First-principles data

We ran r²SCAN on Li3TlCl6 [R3] and found that its heat of formation is -1.6 eV atom⁻¹. We ran r²SCAN on half-Heusler BiCuMg and found that its heat of formation is -0.2 eV atom⁻¹. We ran r2SCAN+U+rVV10 on K2Cu(SO4)2·6H2O [P21/c] and found that its heat of formation is -1.4 eV atom⁻¹. We ran r²SCAN on CuAu-ordered In0.5Ga0.5P and found that its heat of formation is -0.4 eV atom⁻¹. We ran r²SCAN on Al16Rh7Zr6 [No. 225] and found that its heat of formation is -0.9 eV atom⁻¹. We ran r2SCAN+U on Mg2VO3 [Immm] and found that its heat of formation is -2.7 eV atom⁻¹. When Sc2Se3 [No. 70] is calculated with r²SCAN, the heat of formation is -2.0 eV atom⁻¹. When MgMo2O4 [No. 227] is calculated with HSE06, the heat of formation is -2.0 eV atom⁻¹. When Ba2CoLa2O12Te2 [No. 148] is calculated with r²SCAN, the heat of formation is -2.4 eV atom⁻¹. We ran r²SCAN on Si2Th3 [No. 127] and found that its heat of formation is -0.7 eV atom⁻¹. In the lab, it shows a formation enthalpy of -279.6 kJ/mol (298 K). We ran r2SCAN+U on O4SnV [No. 2] and found that its heat of formation is -2.2 eV atom⁻¹. When NiH6C4O6 [P21/c] is calculated with r2SCAN+rVV10, the heat of formation is -0.8 eV atom⁻¹. We ran r2SCAN+rVV10 on Pb3SnTe4 [No. 166] and found that its heat of formation is -0.4 eV atom⁻¹. We ran r²SCAN on Y2SeS2 [Pnma] and found that its heat of formation is -2.3 eV atom⁻¹. We ran r²SCAN on SiTa [No. 71] and found that its heat of formation is -0.5 eV atom⁻¹. We ran HSE06 on Cs4AsH [Pmmm] and found that its heat of formation is 0.1 eV atom⁻¹.